[HSE06 on r²SCAN geometries] amorphous InGaZnO4 with a low mass density of 5.24 g cm⁻³, Ga atom (bonded to 4 O at 1.83 to 1.89 Å) (the higher in coupling of 2 such), quenched, defect-free, sample ID 4 (remark: such values missed their lab check; a learned potential made the glass): nuclear quadrupole coupling constant C_Q of ⁷¹Ga = 16.0 MHz